Task: estimate the r2SCAN result for Zn6Ca2Si3 (P-62m).
Answer: per-atom electron population of the occupied Zn(3d) states 10, occupied Zn 3d band centre relative to E_F -7.70 eV, per-atom electron population of the occupied Si(3p) states 4.2 and occupied Si 3p band centre relative to E_F -2.99 eV

Q: What does r2SCAN give for Nb3Ta2 (C2/m)?
A: The per-atom electron population of the occupied Ta(5d) states is 3.9, the occupied Ta 5d band centre relative to E_F is -1.70 eV, the per-atom electron population of the occupied Nb(4d) states is 4.3 and the occupied Nb 4d band centre relative to E_F is -1.66 eV.

Task: estimate the r2SCAN result for Zn2NbHf (P4/mmm).
Answer: per-atom electron population of the occupied Hf(5d) states 3.5, occupied Hf 5d band centre relative to E_F -1.99 eV, per-atom electron population of the occupied Nb(4d) states 4.8, occupied Nb 4d band centre relative to E_F -1.65 eV, per-atom electron population of the occupied Zn(3d) states 9.9 and occupied Zn 3d band centre relative to E_F -7.24 eV

Task: estimate the r2SCAN result for LaZn9Al2 (I41/amd).
Answer: per-atom electron population of the occupied Al(3p) states 3.4 and occupied Al 3p band centre relative to E_F -4.05 eV

Q: What does r²SCAN+rVV10 give for Bi3Pd4Ba2As (P-4m2)?
A: The per-atom electron population of the occupied Bi(6p) states is 3.7, the occupied Bi 6p band centre relative to E_F is -2.88 eV, the per-atom electron population of the occupied As(4s) states is 1.8, the occupied As 4s band centre relative to E_F is -10.75 eV, the per-atom electron population of the occupied As(4p) states is 3.8 and the occupied As 4p band centre relative to E_F is -2.98 eV.

Task: estimate the r2SCAN result for ZnZr2Sc3 (P4/mmm).
Answer: per-atom electron population of the occupied Sc(3d) states 1.9, occupied Sc 3d band centre relative to E_F -1.16 eV, per-atom electron population of the occupied Zr(4d) states 3.3, occupied Zr 4d band centre relative to E_F -1.10 eV, per-atom electron population of the occupied Zn(3d) states 9.9 and occupied Zn 3d band centre relative to E_F -7.22 eV

Task: estimate the r2SCAN result for Hf4MnS8 (R-3m).
Answer: per-atom electron population of the occupied Mn(3d) states 5.4, occupied Mn 3d band centre relative to E_F -3.82 eV, per-atom electron population of the occupied Hf(5d) states 2.8, per-atom electron population of the occupied S(3p) states 4.6 and occupied S 3p band centre relative to E_F -4.38 eV

Q: What does r2SCAN give for Pt3Co (Cmmm)?
A: The per-atom electron population of the occupied Co(3d) states is 7.6, the occupied Co 3d band centre relative to E_F is -2.74 eV, the per-atom electron population of the occupied Pt(5d) states is 9.0 and the occupied Pt 5d band centre relative to E_F is -3.67 eV.

Q: What does r2SCAN give for Ni4Ge3As9 (Cm)?
A: The per-atom electron population of the occupied Ni(3d) states is 8.8, the occupied Ni 3d band centre relative to E_F is -2.96 eV, the per-atom electron population of the occupied Ge(4s) states is 1.5, the occupied Ge 4s band centre relative to E_F is -8.29 eV, the per-atom electron population of the occupied Ge(4p) states is 2.7 and the occupied Ge 4p band centre relative to E_F is -3.39 eV.

Task: estimate the r²SCAN+rVV10 result for ThPbK2Te4 (P2/m).
Answer: per-atom electron population of the occupied K(3p) states 6.0, occupied K 3p band centre relative to the VBM -13.71 eV, per-atom electron population of the occupied Pb(6s) states 2.0, occupied Pb 6s band centre relative to the VBM -6.98 eV, per-atom electron population of the occupied Pb(6p) states 1.7 and per-atom electron population of the occupied Th(6d) states 2.4

Q: What does r²SCAN+rVV10 give for CaBiInBr6 (P-31c)?
A: The per-atom electron population of the occupied Br(4p) states is 5.5 and the occupied Br 4p band centre relative to the VBM is -2.45 eV.

Q: What does r2SCAN give for Fe4MoHf5 (P4/mmm)?
A: The per-atom electron population of the occupied Hf(5d) states is 3.1, the occupied Hf 5d band centre relative to E_F is -2.11 eV, the per-atom electron population of the occupied Mo(4d) states is 5.4, the occupied Mo 4d band centre relative to E_F is -1.68 eV, the per-atom electron population of the occupied Fe(3d) states is 6.9 and the occupied Fe 3d band centre relative to E_F is -1.49 eV.

Q: What does r²SCAN+rVV10 give for ScH2Cl3 (P6_3/mmc)?
A: The per-atom electron population of the occupied Sc(3d) states is 1.5, the per-atom electron population of the occupied H(1s) states is 1.0, the occupied H 1s band centre relative to the VBM is -3.02 eV, the per-atom electron population of the occupied Cl(3p) states is 5.4 and the occupied Cl 3p band centre relative to the VBM is -1.59 eV.

Task: estimate the r²SCAN+rVV10 result for V7S12 (C2/m).
Answer: per-atom electron population of the occupied V(3d) states 3.9, occupied V 3d band centre relative to E_F -2.40 eV, per-atom electron population of the occupied S(3p) states 4.5 and occupied S 3p band centre relative to E_F -3.63 eV

Q: What does r2SCAN give for Al4Sr3 (Cmcm)?
A: The per-atom electron population of the occupied Al(3p) states is 2.7 and the occupied Al 3p band centre relative to E_F is -1.96 eV.

Q: What does r2SCAN give for Zr5GaSn3 (P63/mcm)?
A: The per-atom electron population of the occupied Sn(5s) states is 1.3, the occupied Sn 5s band centre relative to E_F is -7.70 eV, the per-atom electron population of the occupied Sn(5p) states is 2.9 and the occupied Sn 5p band centre relative to E_F is -2.53 eV.

Q: What does r²SCAN+rVV10 give for SnRb2Te3 (P-1)?
A: The per-atom electron population of the occupied Rb(4p) states is 6.0, the occupied Rb 4p band centre relative to the VBM is -10.71 eV, the per-atom electron population of the occupied Sn(5s) states is 1.3, the occupied Sn 5s band centre relative to the VBM is -7.53 eV, the per-atom electron population of the occupied Sn(5p) states is 2.3 and the per-atom electron population of the occupied Te(5s) states is 1.8.

Q: What does r²SCAN+rVV10 give for C11H13N3O8 (P-1)?
A: The per-atom electron population of the occupied C(2p) states is 2.4, the occupied C 2p band centre relative to the VBM is -5.38 eV, the per-atom electron population of the occupied H(1s) states is 0.6, the occupied H 1s band centre relative to the VBM is -6.16 eV, the per-atom electron population of the occupied O(2p) states is 4.7 and the occupied O 2p band centre relative to the VBM is -3.70 eV.

Q: What does r2SCAN give for Y8C3NSe4 (R-3m)?
A: The per-atom electron population of the occupied Y(4d) states is 1.7, the occupied Y 4d band centre relative to E_F is -3.08 eV, the per-atom electron population of the occupied C(2p) states is 3.4, the occupied C 2p band centre relative to E_F is -1.96 eV, the per-atom electron population of the occupied N(2p) states is 4.2 and the occupied N 2p band centre relative to E_F is -3.34 eV.

Task: estimate the r2SCAN result for TiCuY2S5 (Cmc2_1).
Answer: per-atom electron population of the occupied Y(4d) states 1.8, per-atom electron population of the occupied Cu(3d) states 9.6, occupied Cu 3d band centre relative to the VBM -2.90 eV, per-atom electron population of the occupied Ti(3d) states 2.7, occupied Ti 3d band centre relative to the VBM -2.67 eV and per-atom electron population of the occupied S(3p) states 4.8

Q: What does r2SCAN give for HfSiAs (P4/nmm)?
A: The per-atom electron population of the occupied Hf(5d) states is 3.2, the per-atom electron population of the occupied Si(3p) states is 2.8, the per-atom electron population of the occupied As(4s) states is 1.6, the occupied As 4s band centre relative to E_F is -10.74 eV, the per-atom electron population of the occupied As(4p) states is 3.5 and the occupied As 4p band centre relative to E_F is -2.77 eV.

Task: estimate the r²SCAN+rVV10 result for C4H2N2O2STl2 (P2_1/c).
Answer: per-atom electron population of the occupied Tl(6s) states 1.9, occupied Tl 6s band centre relative to the VBM -3.55 eV, per-atom electron population of the occupied Tl(6p) states 0.7, occupied Tl 6p band centre relative to the VBM -3.50 eV, per-atom electron population of the occupied C(2p) states 2.3 and occupied C 2p band centre relative to the VBM -6.03 eV

Q: What does r²SCAN+U+rVV10 give for W2Tl3Cl9 (P6_3/mmc)?
A: The per-atom electron population of the occupied Tl(6s) states is 2.0, the occupied Tl 6s band centre relative to the VBM is -3.72 eV, the per-atom electron population of the occupied Tl(6p) states is 0.7, the per-atom electron population of the occupied W(5d) states is 4.5, the occupied W 5d band centre relative to the VBM is -2.82 eV and the per-atom electron population of the occupied Cl(3p) states is 5.4.

Task: estimate the r2SCAN result for YRh4Ge6 (I-42m).
Answer: per-atom electron population of the occupied Ge(4p) states 2.6 and occupied Ge 4p band centre relative to E_F -3.95 eV

Q: What does r²SCAN+rVV10 give for C18H18FNO (P-1)?
A: The per-atom electron population of the occupied N(2p) states is 3.8, the occupied N 2p band centre relative to the VBM is -5.31 eV, the per-atom electron population of the occupied F(2p) states is 5.2 and the occupied F 2p band centre relative to the VBM is -6.47 eV.

Q: What does r2SCAN give for La2RuCu3Ga4 (P-4m2)?
A: The per-atom electron population of the occupied Cu(3d) states is 9.7, the occupied Cu 3d band centre relative to E_F is -3.37 eV, the per-atom electron population of the occupied Ga(4s) states is 1.2, the occupied Ga 4s band centre relative to E_F is -6.47 eV, the per-atom electron population of the occupied Ga(4p) states is 2.3 and the occupied Ga 4p band centre relative to E_F is -2.60 eV.

Q: What does r²SCAN+rVV10 give for C12H11IN2S (Cc)?
A: The per-atom electron population of the occupied C(2p) states is 2.8, the occupied C 2p band centre relative to the VBM is -5.45 eV, the per-atom electron population of the occupied H(1s) states is 0.7, the occupied H 1s band centre relative to the VBM is -6.44 eV, the per-atom electron population of the occupied N(2p) states is 3.0 and the occupied N 2p band centre relative to the VBM is -7.09 eV.

Q: What does r2SCAN give for Ga2Sr3SbO9 (P-3m1)?
A: The per-atom electron population of the occupied Ga(4s) states is 0.4, the occupied Ga 4s band centre relative to E_F is -6.34 eV, the per-atom electron population of the occupied Ga(4p) states is 0.7, the occupied Ga 4p band centre relative to E_F is -3.89 eV, the per-atom electron population of the occupied Sb(5s) states is 0.6 and the occupied Sb 5s band centre relative to E_F is -8.19 eV.

Task: estimate the r²SCAN+U result for Mn3Li5O8 (P1).
Answer: per-atom electron population of the occupied Mn(3d) states 4.8, occupied Mn 3d band centre relative to the VBM -4.68 eV, per-atom electron population of the occupied O(2p) states 5.1 and occupied O 2p band centre relative to the VBM -3.80 eV

Q: What does r2SCAN give for Pd2AuIn2 (P4/mbm)?
A: The per-atom electron population of the occupied Pd(4d) states is 9.4, the occupied Pd 4d band centre relative to E_F is -3.22 eV, the per-atom electron population of the occupied Au(5d) states is 9.7, the occupied Au 5d band centre relative to E_F is -3.98 eV, the per-atom electron population of the occupied In(5s) states is 1.1 and the occupied In 5s band centre relative to E_F is -6.14 eV.

Task: estimate the r2SCAN result for Ga6Pt8Rh (R-3).
Answer: per-atom electron population of the occupied Rh(4d) states 8.4, occupied Rh 4d band centre relative to E_F -2.79 eV, per-atom electron population of the occupied Pt(5d) states 9.0, occupied Pt 5d band centre relative to E_F -3.96 eV, per-atom electron population of the occupied Ga(4s) states 1.1 and occupied Ga 4s band centre relative to E_F -8.17 eV

Q: What does r2SCAN give for ZnYTlS3 (Cmcm)?
A: The per-atom electron population of the occupied S(3p) states is 4.9 and the occupied S 3p band centre relative to the VBM is -2.11 eV.